Simulation summary

Task: estimate the PBEsol result for CaZn₃O₄ in C2/m, #12.
Answer: electron band mass 0.24 m_e

Task: estimate the PBE result for Ga2AlN3 in Cm (+1.5% uniaxial strain along [100]).
Answer: electron band mass 0.20 m_e

Q: What does GLLB-SC give for a 2D slab of LiBiBr₄ (+0.5% in-plane biaxial strain)?
A: The electron band mass is 0.44 m_e.

Task: estimate the r²SCAN result for YScSi₂O₇ in C2/c, #15 (C2-type order, 33% pairs of dissimilar atoms).
Answer: electron band mass 2.79 m_e

Q: What does PBEsol give for CdHgPBr in Pmm2 (at 8 GPa)?
A: The electron band mass is 0.20 m_e.

Q: What does LDA give for Ge2SbGaS5 in P3m1 (remark: doubtful: the gap is so narrow that the bands may be inverted)?
A: The electron band mass is 0.26 m_e.

Task: estimate the vdW-DF2 result for ordered Hf₀.₅Zr₀.₅O₂ in Pmmn, #59 (under +2.25% shear between [100] and [001]) (remark: doubtful: the differences between the cells may be largely numerical noise or rounding).
Answer: electron band mass 0.99 m_e

Task: estimate the WC result for 6H-SiC in P63mc (+1.5% biaxial strain in the (0001) plane).
Answer: electron band mass 0.45 m_e
Experiment gives unstrained SiC (6H, P63mc) an electron mass of 0.69 m_e.